Computed values

Bi₂Mg(001) (space group C2/m, No. 12), 8.6 Å thin film | vdW-DF3-opt2 (remark: doubtful) | density of states within about 0.2 eV of the Fermi energy: 0.459 states/eV per atom
MnNiSn (space group F-43m) | GGA-PBEsol | net magnetization: 1.06 μB per atom
AlAgTlF₅ (space group Imm2, No. 44) | rev-vdW-DF2 (remark: doubtful) | V/N: 18.3 Å³ per atom
ordered Hf₀.₂₅Zr₀.₇₅O₂ (space group I-42m, No. 121) | DFT-LDA | theoretical widest gap in the density of states around EF: 4.048 eV | theoretical energy of the lowest unoccupied state relative to the highest occupied state: 4.048 eV
PbSn₂TeO₄Br₂ (space group Amm2, No. 38) | HSE06 hybrid DFT | conduction-band effective mass: 0.49 m₀
Tl2PtBr4 (space group P4/mmm) | HSE06 hybrid DFT | conduction-band effective mass: 0.59 m₀
ordered HfPtSe₁.₅Te₂.₅ (space group Cm, No. 8), substitutional antimony impurity at the tellurium site (site 4 of 5), x_Sb = 20% | rVV10 | density of states within about 0.4 eV of the Fermi energy: 0.296 states/eV per atom
Ga₂Se₅ (space group C2/m, No. 12), 2D form, number of layers: 2 | r2SCAN+D4 | valence band maximum below the vacuum level: 5.54 eV